Computed values

crystal	functional	entropy of activation at 298 K and 1 bar (singlet pathway, from separated reactants) [J/(mol K)]	ZPE contribution to ΔH‡ relative to the separated reactants on the singlet surface [kJ/mol]
formation of MoO(OH)Br<sub>3</sub> from MoO<sub>2</sub>Br<sub>2</sub> and HBr via gas-phase addition	ωB97X-D3(BJ)	-148.0	-0.1